Computed values

formula & space group & theory & result \\
\hline
CoSbAs & Pmn2$_{1}$, no. 31 & r2SCAN meta-GGA & mean Bader basin volume (Co) 12.1 Å³; mean Bader basin volume (Sb) 21.8 Å³; mean Bader basin volume (As) 19.2 Å³ \\
Tb4MgIr & F-43m & r2SCAN meta-GGA & mean Bader basin volume (Tb) 25.0 Å³; mean Bader basin volume (Mg) 26.5 Å³; mean Bader basin volume (Ir) 33.8 Å³ \\
La$_{2}$IrPt$_{3}$Sn$_{4}$ & P$\bar{4}$m2, no. 115 & r2SCAN meta-GGA & mean Bader basin volume (La) 22.7 Å³; mean Bader basin volume (Ir) 24.5 Å³; mean Bader basin volume (Pt) 25.7 Å³; mean Bader basin volume (Sn) 19.6 Å³ \\
HfTiAg4 & P4/mmm & r2SCAN meta-GGA & mean Bader basin volume (Hf) 15.1 Å³; mean Bader basin volume (Ti) 11.8 Å³; mean Bader basin volume (Ag) 19.9 Å³ \\
La$_{2}$MgPd$_{3}$Sb$_{4}$ & P$\bar{4}$m2, no. 115 & r2SCAN meta-GGA & mean Bader basin volume (La) 24.1 Å³; mean Bader basin volume (Mg) 6.5 Å³; mean Bader basin volume (Pd) 22.5 Å³; mean Bader basin volume (Sb) 28.7 Å³ \\
RbKB$_{2}$Br$_{8}$ & R$\bar{3}$, no. 148 & r²SCAN+rVV10 & mean Bader basin volume (Rb) 28.4 Å³; mean Bader basin volume (K) 22.9 Å³; mean Bader basin volume (B) 4.4 Å³; mean Bader basin volume (Br) 37.9 Å³ \\
TiTaO$_{4}$ & Pc, no. 7 & r²SCAN+U & mean Bader basin volume (Ti) 8.2 Å³; mean Bader basin volume (Ta) 9.1 Å³; mean Bader basin volume (O) 12.6 Å³ \\
Ni$_{2}$RhTe$_{6}$ & P$\bar{3}$1m, no. 162 & r²SCAN+rVV10 & mean Bader basin volume (Ni) 12.6 Å³; mean Bader basin volume (Rh) 17.8 Å³; mean Bader basin volume (Te) 27.7 Å³ \\
ZnAu2I4 & I-42m & r²SCAN+rVV10 & mean Bader basin volume (Au) 28.8 Å³; mean Bader basin volume (Zn) 15.7 Å³; mean Bader basin volume (I) 41.0 Å³ \\
Na$_{2}$CeCoF$_{8}$ & P2/m, no. 10 & r²SCAN+U & mean Bader basin volume (Na) 8.0 Å³; mean Bader basin volume (Ce) 14.7 Å³; mean Bader basin volume (Co) 10.4 Å³; mean Bader basin volume (F) 14.1 Å³ \\
Ta$_{2}$WFe & P4/mmm, no. 123 & r2SCAN meta-GGA & mean Bader basin volume (Ta) 14.9 Å³; mean Bader basin volume (W) 18.6 Å³; mean Bader basin volume (Fe) 14.6 Å³ \\
Y$_{6}$BiP$_{2}$Te$_{3}$ & C2/m, no. 12 & r²SCAN+rVV10 & mean Bader basin volume (Y) 16.5 Å³; mean Bader basin volume (Bi) 40.7 Å³; mean Bader basin volume (P) 32.5 Å³; mean Bader basin volume (Te) 40.6 Å³ \\
Ti$_{2}$Fe$_{2}$Ru$_{2}$GaAl & P$\bar{4}$m2, no. 115 & r2SCAN meta-GGA & mean Bader basin volume (Ti) 9.2 Å³; mean Bader basin volume (Fe) 14.2 Å³; mean Bader basin volume (Ru) 20.5 Å³; mean Bader basin volume (Ga) 13.0 Å³; mean Bader basin volume (Al) 6.3 Å³ \\
Pb4GdSb3O13 & R3m & r2SCAN meta-GGA & mean Bader basin volume (Pb) 22.2 Å³; mean Bader basin volume (Gd) 14.3 Å³; mean Bader basin volume (Sb) 9.0 Å³; mean Bader basin volume (O) 13.8 Å³ \\
HfFeSb & P$\bar{6}$2m, no. 189 & r2SCAN meta-GGA & mean Bader basin volume (Hf) 15.1 Å³; mean Bader basin volume (Fe) 14.8 Å³; mean Bader basin volume (Sb) 24.6 Å³ \\
Sr$_{2}$MgPt$_{3}$Sb$_{4}$ & P$\bar{4}$m2, no. 115 & r2SCAN meta-GGA & mean Bader basin volume (Sr) 19.7 Å³; mean Bader basin volume (Mg) 6.7 Å³; mean Bader basin volume (Pt) 27.6 Å³; mean Bader basin volume (Sb) 28.0 Å³ \\
CuAl6(PO4)4(OH)8·4H2O & P-1 & r²SCAN+U & mean Bader basin volume (Cu) 9.7 Å³; mean Bader basin volume (Al) 3.2 Å³; mean Bader basin volume (H) 1.6 Å³; mean Bader basin volume (P) 2.7 Å³; mean Bader basin volume (O) 14.0 Å³ \\
YMg$_{2}$Au$_{8}$ & C2/m, no. 12 & r2SCAN meta-GGA & mean Bader basin volume (Y) 13.4 Å³; mean Bader basin volume (Mg) 5.6 Å³; mean Bader basin volume (Au) 22.0 Å³ \\
Cs$_{2}$RbBi & P6$_{3}$/mmc, no. 194 & r²SCAN+rVV10 & mean Bader basin volume (Cs) 46.9 Å³; mean Bader basin volume (Rb) 35.7 Å³; mean Bader basin volume (Bi) 79.0 Å³ \\
Ca$_{4}$PdN$_{2}$ & Cmcm, no. 63 & r2SCAN meta-GGA & mean Bader basin volume (Ca) 14.1 Å³; mean Bader basin volume (Pd) 36.2 Å³; mean Bader basin volume (N) 22.0 Å³ \\
ZnGa$_{6}$Sn$_{2}$ & C2/m, no. 12 & r2SCAN meta-GGA & mean Bader basin volume (Zn) 15.7 Å³; mean Bader basin volume (Ga) 20.7 Å³; mean Bader basin volume (Sn) 27.5 Å³ \\
Bi$_{4}$I & C2/m, no. 12 & r²SCAN+rVV10 & mean Bader basin volume (Bi) 35.3 Å³; mean Bader basin volume (I) 44.9 Å³ \\
CsAgCdO$_{2}$ & Cmme, no. 67 & r2SCAN meta-GGA & mean Bader basin volume (Cs) 35.7 Å³; mean Bader basin volume (Ag) 21.1 Å³; mean Bader basin volume (Cd) 16.0 Å³; mean Bader basin volume (O) 16.6 Å³ \\
In$_{2}$TiO$_{3}$ & Pnma, no. 62 & r²SCAN+U & mean Bader basin volume (In) 27.5 Å³; mean Bader basin volume (Ti) 7.6 Å³; mean Bader basin volume (O) 14.9 Å³ \\